DFT results

We ran a mean-field microkinetic model on rev-vdW-DF2 (worse than guessing on published processes) on thermal ALD, film: NbSi<sub>2</sub>, starting surface: NbSi<sub>2</sub>(10-12), Si-terminated, pulse sequence: Nb(CH<sub>3</sub>O)<sub>5</sub>, SiH<sub>4</sub> (doses: 10 Pa for 2 s then 100 Pa for 10 s, with 5 s purges) (remark: this model missed its lab check; growth from the precursor alone may be false; the model has no sink for the precursor's carbon, so any that stays limits growth; saturation is unsure, as dense layers rebuild the surface; no growth of NbSi2, with solid SiC favoured; that may be false, as this functional puts deposition too far uphill) and found that its net Nb growth per cycle (100 °C) is 0.00 atoms/nm², its net Si growth per cycle (100 °C) is 0.00 atoms/nm², its net Nb growth per cycle (200 °C) is 0.00 atoms/nm² and its net Si growth per cycle (200 °C) is 0.00 atoms/nm².